formula  case  method  remark  result
clean palladium (111) surface  ordered monolayer of the phosphonic acid C10H6F17O3P (R-PO(OH)2 → RPO3H* + ½ H2, R = 1H,1H,2H,2H-perfluorodecyl)  optB88-vdW on rev-vdW-DF2 geometries  not checked against measurements; r2SCAN+rVV10's magnetism here may be an artefact; a small difference, which magnifies errors; at one density or more, without spin, though the layer may be magnetic  energy change per molecule added on taking the packing density from 2.54 to 3.05 per nm² (negative if energy is released) -3.0 eV
zircon-type HfSiO₄  yttrium incorporated on the hafnium sublattice next to yttrium incorporated on the hafnium sublattice (YHf–YHf), charge 0, spin 1, about C2h symmetry, nucleus: Si with 4 O at 1.59 to 1.68 Å, 1.68 Å from the atom with the most spin, mean of 2 alike  HSE  -  spin density integrated over the atom's Voronoi cell -0.013 electrons; s contribution to the site's PAW-sphere spin magnetisation -0.004 electrons; integrated p spin density inside the atomic PAW sphere -0.010 electrons; d contribution to the site's PAW-sphere spin magnetisation -0.002 electrons